Q: What does HSE give for Os2ZnO6 in P42/mnm, no. 136?
A: The calculated band gap is 1.48 eV.

Task: estimate the r²SCAN+rVV10 result for PdTa2O6 in Immm.
Answer: calculated band gap 0.72 eV

Q: What does r²SCAN+rVV10 give for BeMgSe2 in Pna21, no. 33?
A: The calculated band gap is 3.82 eV.

Q: What does r²SCAN give for Pd2Ni6Co3H5 in P-3m1, no. 164?
A: The calculated band gap is 0.00 eV.

Q: What does r²SCAN give for Os5Mo2Th3 in P-6m2, no. 187?
A: The calculated band gap is 0.00 eV.

Task: estimate the HSE result for LiH in F-43m.
Answer: calculated band gap 5.25 eV

Q: What does r²SCAN+U give for MnNi2F6 in P42/mnm, no. 136?
A: The calculated band gap is 3.53 eV.

Task: estimate the r²SCAN result for AlCr2Ti2C3 in P63/mmc, no. 194.
Answer: calculated band gap 0.00 eV

Task: estimate the r²SCAN+U result for NiSr3O4 in C2/m, no. 12.
Answer: calculated band gap 2.15 eV

Task: estimate the r²SCAN result for VSr3Sb3 in P21/c, no. 14.
Answer: calculated band gap 0.12 eV

Task: estimate the r²SCAN result for TaMgO in P4/nmm, no. 129.
Answer: calculated band gap 0.00 eV

Q: What does HSE give for MoNaO2 in C2/m, no. 12?
A: The calculated band gap is 1.77 eV.

Q: What does r²SCAN+U give for WNiCu2O5 in P-1, no. 2?
A: The calculated band gap is 0.30 eV.

Task: estimate the GGA-PBEsol result for Nb4VCo3N in R-3m.
Answer: calculated band gap 0.00 eV

Q: What does r²SCAN+rVV10 give for BiAg2GeO5 in P-1, no. 2?
A: The calculated band gap is 0.54 eV.

Q: What does r²SCAN give for RuCu2O6 in P1, no. 1?
A: The calculated band gap is 0.00 eV.